At the DFT (r2SCAN) level, tetragonal Ca2RhPt3Si4 (#115) shows an imaginary part of the interband dielectric function at 3 eV of 7.3 and an imaginary part of the interband dielectric function at 5 eV of 6.0.
According to DFT (r2SCAN), orthorhombic Pd6Cu5Si (#65) has an average Bader volume of Pd of 15.5 Å^3, an average Bader volume of Cu of 10.9 Å^3 and an average Bader volume of Si of 10.4 Å^3.
At the r²SCAN+rVV10 level, cubic Ir4SnBi12 (#204) shows a reflectivity at 450 nm of 60 %, a reflectivity at 550 nm of 57 %, a reflectivity at 633 nm of 60 % and a reflectivity at 650 nm of 60 %.
According to r²SCAN+rVV10, monoclinic C7H6FNO (#14) has a B/G of 2.30, a v_l of 3.64 km/s, a sound velocity v_T (shear mode) of 1.91 km/s, a Debye-averaged speed of sound of 2.14 km/s, a θ_Debye of 299 K and a minimal lattice thermal conductivity (k_min) of 0.92 W m-1 K-1.
According to r²SCAN+U, tetragonal lanthanum chromate(V) (LaCrO4) (#141) has a theoretical lowest direct bandgap of 0.50 eV.
At the DFT (r2SCAN) level, tetragonal BeAl2S4 (#82) shows a conduction-band effective mass of 0.41 mₑ.
At the r²SCAN+rVV10 level, Tl2SrCaBr6 (R3) shows an ab-plane hole mass of 4.4 mₑ and a m_h* (∥ c) of 12 mₑ.
At the r²SCAN + SOC level, triclinic C20H16N6O8S2 (#2) shows a r2SCAN E_g w/ SOC of 1.46 eV.